Simulation summary

InGeS3 [R-3], (0001) surface
functional: r²SCAN
γ_surf: 0.0 J/m^2

MgSnP2 [I-42d], temperature: 600, bands: hse06, doping: 21
functional: Boltzmann transport at a constant relaxation time (r2SCAN's bands fitted to HSE06's, with spin-orbit coupling)
S (p-type, 10²¹ cm⁻³, 600 K, constant τ): 112 μV K⁻¹
conductivity mass for p-type doping of 10²¹ cm⁻³ at 600 K: 0.78 m₀
Nv*K* (p = 10²¹ cm⁻³, T = 600 K): 4.3
p-type PF_max (600 K, τ = 10 fs): 45.7 μW/(cm K²)
best-axis power factor S²σ at optimal hole doping at 600 K for a relaxation time of 10 fs: 48.1 μW/(cm K²)
p-type power factor anisotropy at 600 K (best-axis peak over worst-axis value at the same doping): 1.1

SrLa3Te4 [Cmmm]
functional: r2SCAN+rVV10
V/N: 34 A^3/atom

Mg2HgTe3 [Imm2], (100) surface
functional: r²SCAN
γ_surf: 0.3 J/m^2

Mg3ZnTe4 [P-43m]
functional: derived from AMSET without the carriers' screening of phonons (r2SCAN's bands fitted to HSE06's, with spin-orbit coupling), and from the phonons' Boltzmann equation (r2SCAN+rVV10)
maximum n-type thermoelectric figure of merit at 600 K (κL scaled from 300 K): 0.076

Tm2C2Te [C2/c]
functional: r2SCAN+rVV10
remark: 4f moments left out
magnetic moment per atom: 0.0 μB per atom

Sr4SnN4 [P-1]
functional: phonons at Γ and the response to a field (r2SCAN+rVV10)
AMSET input static dielectric constant ε0: 16.9
effective polar phonon frequency in energy units: 47 meV

Li5BiS4 [P2/m]
functional: HSE06
V/N: 18 A^3/atom

Zn2SiSe4 [I-4], temperature: 300
functional: Boltzmann equation in r2SCAN
r2SCAN direction-averaged lattice thermal conductivity κL at 300 K: 7.18 W m⁻¹ K⁻¹
300 K lattice thermal conductivity (LTC) in the lowest-κ direction from r2SCAN Boltzmann transport calculations: 6.24 W m⁻¹ K⁻¹
κph anisotropy ratio (max/min, 300 K, r2SCAN-BTE): 1.23
mean fractional phonon linewidth at T = 300 K from r²SCAN Boltzmann transport calculations: 0.87 %
proportion of κL due to wave-like phonon tunnelling at 300 K (Boltzmann equation, r2SCAN): 0.86 %

AgCuAl2Te4 [I-4]
functional: r2SCAN with independent particles and HSE06's gap, where absorption reaches 1 per μm
absorption onset (α = 1 μm⁻¹): 2.23 eV

CaZnBi2 [P4/nmm]
functional: r2SCAN, from the optical spectrum
intraband plasma energy ħω_p: 4.78 eV

RbV3O8 [P2_1/m]
functional: HSE06
calculated direct gap Eg^dir: 3.61 eV